DFT results

[DFT (r2SCAN)] ordered GaAs0.8Sb0.2 (11-20) surface (space group R3m), slab thickness = 8.1 Å (remark: doubtful: it includes the strain energy of another functional's geometry): surface energy = 0.6 J/m²
[MACE-MPA-0 (machine-learned potential)] pyrite PdSe2 (001) surface, slab thickness = 6.3 Å: surface energy = 0.2 J/m²